Simulation summary

Compound, Case, Method, Remark, Result
"silanol-terminated SiO2 (α-cristobalite, (101) face) with 4.9 single ≡Si–OH sites per nm²", "C atom (in C2H5Al; bonded to 2 H and Al) of the adsorbed product of the step O-AlMe2* + H → O-AlMe(CH2)* + H2 (earlier: AlMe3 monomer binds at O-H and loses Me as CH4), at a coverage of 0.61/nm²", r2SCAN on r2SCAN+rVV10 geometries, the product may have lower forms, Bader charge of C (ground state) -0.74 e; local spin moment of C (ground state) 0.43 μB
gas-phase dissociative ionization e⁻ + Mg(OH)(OiPr) → Mg(OiPr) + OH⁺ + 2 e⁻, -, ωB97M-V//ωB97X-D3(BJ), not checked against measurements, thermochemical threshold energy at 0 K 17.64 eV
the gas-phase oxidative addition MoCp(CO)(NO) + SiH4 → MoH(SiH3)Cp(CO)(NO), -, r2SCAN-D4//ωB97X-D3(BJ) (ωB97X-V for some structures), the same calculation in ωB97M-V missed its lab check on transition metals' reaction enthalpies; the bond is only partly broken in the product, reaction enthalpy at 298 K -151.4 kJ/mol
WCl5 adsorbed on the clean NiAl(110) surface, "non-dissociative adsorption, θ = 1.08 nm⁻²", r2SCAN+rVV10, -, net Bader charge on the adsorbate -1.71 e; work function change on adsorption 0.85 eV; magnitude of the adsorbate's Hirshfeld spin moment 1.77 μB
solid Mo2Cl10, "molecular crystal, space group P-1, 1 formula unit per primitive cell", r2SCAN+rVV10//rev-vdW-DF2, the same calculation in rev-vdW-DF2 missed its lab check on differences between like compounds; melting and decomposition are ignored; the crystal has an imaginary mode; the crystal's vibrations may need more k-points; the crystal's electronic state is unsure, log10 of the vapor pressure in Pa (25 °C) -1.4; log10 of the vapor pressure in Pa (75 °C) 0.9; log10 of the vapor pressure in Pa (125 °C) 2.7; log10 of the vapor pressure in Pa (175 °C) 4.0; sublimation temperature at a vapor pressure of 1 Torr 381 K
"initially bare Al(110), after adsorbing 6.7 N per nm²", "removal of one surface atom as Al(g), 0.90 nm² cell", r2SCAN+rVV10, "not checked against measurements; a rebuilt layer, which a real surface needn't reach; an upper bound", "removal energy (at the easiest site found, with any ligands taken from the surface) 4.27 eV"
reaction RuH(PF3)2* → Ru(PF3)2* + H* on Ru/Si-terminated CsCl-type RuSi(110), -, harmonic transition-state theory on optB88-vdW//rev-vdW-DF2, the same calculation in rev-vdW-DF2 missed its lab check on barriers, "log10 of the forward rate constant in s⁻¹ (200 °C) 7.2; log10 of the forward rate constant in s⁻¹ (300 °C) 8.3; log10 of the forward rate constant in s⁻¹ (400 °C) 9.0; log10 of the backward rate constant in s⁻¹ (300 °C, per site at unit coverages) 9.9"
gaseous Co(PF3)3, name: tris(trifluorophosphine)cobalt, r2SCAN-D4//ωB97X-D3(BJ), not checked against measurements, vertical ionization energy 8.40 eV; adiabatic ionization energy 7.49 eV
gas-phase reaction between ZrF4 and SiH3 yielding ZrF3 and SiH3F by abstraction, -, r2SCAN-D4//ωB97X-D3(BJ), the same calculation in ωB97M-V missed its lab check on transition metals' reaction enthalpies, reaction enthalpy at 298 K 40.0 kJ/mol
gaseous TiOI2, name: diiodooxotitanium, ωB97M-V//ωB97X-D3(BJ), -, Ti 3d share of the extra electron's orbital in the relaxed anion 82 %; Ti 4s share of the extra electron's orbital in the relaxed anion 10 %; root-mean-square radius of the extra electron's orbital in the relaxed anion 1.3 Å
interstitial O in amorphous In-Ga oxide (In:Ga = 1:5), "charge -2, as an oxide ion, with O bonded to Ga at 1.90 Å, Ga at 1.99 Å, Ga at 2.02 Å, In at 2.12 Å", r²SCAN, a learned potential made the glass, "highest harmonic wavenumber of the defect's atoms, with the host held 662 cm-1; Bader charge of that O -1.32 e"
ion-pair process e⁻ + W(CO)4(NH3) → [W(CO)4]⁻ + [NH3]⁺ + e⁻ (gas phase), -, B2GP-PLYP-D3(BJ)//ωB97X-D3(BJ), not checked against measurements, thermochemical threshold energy at 0 K 9.68 eV